DFT results

β-Si3N4(10-10) with NH2 and NH coverages of 4.5 and 4.5 nm⁻², etch step (*N)3Si(NH2) + HF(g) + HF(g) → (*N)2SiF(NH2) + *NH + HF(g) (HF breaking the Si-N back bond, with a second HF as the proton's relay), supercell cross-section 1.32 nm² by HSE06-D3(BJ)//r2SCAN+rVV10 with a ωB97M-V cluster correction (remark: not checked against measurements; a better way to the gas may need less) => E_des of the gaseous product 0.91 eV
B12 Hf1 (space group Fm-3m, cubic), after r2SCAN structural relaxation by LAK + Boltzmann transport with a constant relaxation time (remark: the same calculation in r2SCAN missed its lab check on Hall coefficients for a constant mean free path) => ordinary Hall coefficient R0 in the weak-field limit at 295 K (negative for electron-like carriers) -2.42 ×10⁻¹⁰ m³/C
amorphous InGaZnO4 with a low mass density of 5.24 g cm⁻³, O atom (neighbours Zn at 1.84 Å (which has 3 O), Ga at 1.85 Å (4 O), Zn at 1.89 Å (3 O); 2.8 Å from the defect) at an O vacancy (charge +2; the missing O was bonded to 1 In and 3 Zn; nearest metals In at 2.2 Å, Zn at 2.3 Å, Zn at 2.4 Å, Zn at 2.5 Å and Ga at 3.6 Å) by LAK ΔSCF on r2SCAN geometries (remark: not checked against measurements; a learned potential made the glass; includes a lasting rearrangement of the glass; without the cell's charged background, about 0.2 eV higher per unit of positive charge) => ΔEB(O 1s) with respect to the pristine-film O average 0.39 eV
polar orthorhombic (Pca21) HfO2 with Pb on 9.38% of the cation sites and compensating vacancies on 4.69% of the O sites, stress-free, one quasi-random Hf29Pb3O61 cell by r2SCAN+rVV10 => mean static dielectric constant at fixed strain 23.1, long-axis (a) static dielectric constant, strain-clamped 20.9, static relative permittivity εr along the b axis at constant strain 22.6, κ along the polar axis c (static, fixed strain) 25.9
C2/m β-Ga2O3 with 2.78% Br-for-O substitution (1.6×10²¹ dopants per cm³), periodic array of neutral dopants, site beside 3 Ga (1 of them tetrahedral), at the undoped r2SCAN lattice, no spin-orbit coupling by r2SCAN meta-GGA (remark: not checked against measurements; forms that distort the whole host were lower) => Fermi level relative to the conduction band minimum 1.360 eV
decomposition of adsorbed acetylacetonate to CH3CCHC(CH3)O* and O* over Mo(110), acac: acetylacetonate by rev-vdW-DF2 (remark: this method missed its lab check) => intrinsic activation energy of the surface step, from the adsorbed reactant 0.35 eV
the gas-phase dissociation GeHMe2⁻ → GeHMe⁻ + CH3 by ωB97M-V//ωB97X-D3(BJ) (remark: not checked against measurements) => energy of dissociation at 0 K 2.64 eV
the gas-phase reaction [WCl5]2 → 2 WCl5 by a collision-limit estimate on PBE0-D3(BJ) (remark: not checked against measurements; a ground state's spin is unsure; spin-orbit coupling is treated only roughly; at the collision or kT/h limit) => common logarithm of an upper bound on the high-pressure-limit rate constant in s⁻¹ at 400 °C 13.1
WSi2 (space group I4/mmm), Co migration by the vacancy mechanism, on Si's site, paired with a vacancy of Si by optB86b-vdW on r2SCAN geometries (remark: not checked against measurements; may not be converged with the cell's size; the lone guest isn't fully relaxed) => impurity–vacancy binding energy (positive if attractive) -0.15 eV
the gas-phase reaction GeMe3(NEtMe) → GeHMe3 + MeN=CHMe by CCSD(T)//PBE0-D3(BJ) (remark: not checked against measurements) => Δ‡H at 298 K (one step) 317.3 kJ mol⁻¹
a free-standing (101) film of 2 cation layers cut from tetragonal (P42/nmc) HfO2, indexed on a 3.6 × 3.6 × 5.2 Å cell, bare by one-shot HSE06 on r2SCAN+rVV10 orbitals and geometries (remark: not checked against measurements; the k-mesh can miss a band edge) => energy from the valence band maximum to the vacuum level (average of both surfaces) 7.91 eV, mean electron affinity of the two faces 1.67 eV, theoretical band gap (counting any surface states) 6.24 eV
Au1 Ga1 Li2 (space group F-43m, cubic) by RPBE (remark: not checked against measurements) => squared Drude plasma energy 53.6 eV²